DFT results

With DFT (PBEsol), we obtain for MgZn2O3 (space group C2/m) (+1.5% biaxial strain parallel to (001), zero out-of-plane strain) a mean electron effective mass of 0.22 electron masses. Calculations on SrSnS3 (space group P63mc) with r²SCAN+rVV10 (remark: doubtful) yield a mean electron effective mass of 0.54 electron masses.